First-principles data

hydroxylated α-cristobalite SiO2(101) with 4.9 single silanols per nm², after adsorption of 3.7 HCl per nm², cell area 1.63 nm²
functional: r2SCAN+rVV10
mean net atomic charge (Bader) of added Cl with 1 H neighbours: -0.46 e
average Cl–H bond length of added Cl bonded to 1 H: 1.371 Å

bare Cu(110) following bromine adsorption, 8.4 × 10¹⁴ cm⁻² Br added, cell area 0.72 nm²
functional: r2SCAN+rVV10
mean net atomic charge (Bader) of added Br with 2 Cu neighbours: -0.43 e
average Br–Cu bond length of added Br bonded to 2 Cu: 2.465 Å

initially bare monoclinic ZrO2(-111), after adsorbing 1.5 HBr per nm², 1.33 nm² cell
functional: r2SCAN+rVV10
mean net atomic charge (Bader) of added Br with 1 Zr neighbours: -0.70 e
average Br–Zr bond length of added Br bonded to 1 Zr: 2.764 Å

initially bare wurtzite ZnO(10-10), after replacing 3.0 O per nm² by 2 Br each, 1.34 nm² cell
functional: r2SCAN+rVV10
remark: a rebuilt layer, which a real surface needn't reach
mean net atomic charge (Bader) of added Br with 2 Zn neighbours: -0.53 e
average Br–Zn bond length of added Br bonded to 2 Zn: 2.468 Å

hydroxylated β-Ga2O3(010) (terminal OH: 5.8 nm⁻², bridging OH: 5.8 nm⁻²) after 5.8 OH → Cl substitutions per nm², cell area 1.37 nm²
functional: r2SCAN+rVV10
mean net atomic charge (Bader) of added Cl with 1 Ga neighbours: -0.62 e
average Cl–Ga bond length of added Cl bonded to 1 Ga: 2.232 Å

amorphous HfO2 with 6.7 OH per nm², after adsorbing 3.3 HF per nm², 1.20 nm² cell
functional: r2SCAN+rVV10
remark: a rebuilt layer, which a real surface needn't reach; one patch of a glass that a learned potential made
mean net atomic charge (Bader) of added F with 1 Hf neighbours: -0.77 e
average F–Hf bond length of added F bonded to 1 Hf: 1.997 Å

Cl-adsorbed NiSi(010) (7.1 atoms/nm² on the bare surface, Pnma setting with b shortest), cell area 1.13 nm²
functional: r2SCAN+rVV10
remark: a rebuilt layer, which a real surface needn't reach; the starting surface has a lower form
mean net atomic charge (Bader) of added Cl with 1 Si neighbours: -0.75 e
average Cl–Si bond length of added Cl bonded to 1 Si: 2.061 Å

Si(110):H with one H on every top-layer Si atom, after uptake of 1.6 HCl per nm², cell area 1.25 nm²
functional: r2SCAN+rVV10
remark: a rebuilt layer, which a real surface needn't reach
mean net atomic charge (Bader) of added H with 1 Si neighbours: -0.67 e
average H–Si bond length of added H bonded to 1 Si: 1.477 Å

bare Ru(0001) following nitrogen adsorption, 11.9 × 10¹⁴ cm⁻² N added, cell area 0.76 nm²
functional: r2SCAN+rVV10
remark: a rebuilt layer, which a real surface needn't reach
mean net atomic charge (Bader) of added N with 3 Ru neighbours: -0.84 e
average N–Ru bond length of added N bonded to 3 Ru: 1.923 Å

fluorinated (111) face of MgO with 13.1 bridging fluorine atoms per square nanometer, after exchange of 3.3 oxygen atoms per square nanometer for 2 F each, cell area 0.92 nm²
functional: r2SCAN+rVV10
remark: a rebuilt layer, which a real surface needn't reach
mean atoms-in-molecules (AIM) charge on added F attached to 4 Mg and sitting more than 0.6 Å below the highest of them: -0.93 e
average d(F–Mg) (added F bound to 4 Mg, one or more of which sit over 0.6 Å above it): 2.075 Å

initially bare Ir(111), after adsorbing 15.7 F per nm², 0.76 nm² cell
functional: r2SCAN+rVV10
mean net atomic charge (Bader) of added F with 1 Ir neighbours: -0.45 e
average F–Ir bond length of added F bonded to 1 Ir: 1.872 Å

originally unterminated anatase TiO2(101) in which 2.6 oxygen atoms per nm² have each been exchanged for 2 chlorine, cell area 1.16 nm²
functional: r2SCAN+rVV10
mean net atomic charge (Bader) of added Cl with 1 Ti neighbours: -0.51 e
average Cl–Ti bond length of added Cl bonded to 1 Ti: 2.211 Å